DFT results

PBEsol on HSE06 geometries predicts that Cd on Ga's site next to In on Ga's site in wurtzite GaN [P63mc] (charge 0, spin 1/2, about Cs symmetry, nucleus: Ga with 4 N at 1.93 to 1.95 Å, 1.94 Å from the atom with the most spin) has an e²qQ/h for ⁶⁹Ga of 9.10 MHz and a local spin population from Voronoi analysis of -0.002 electrons.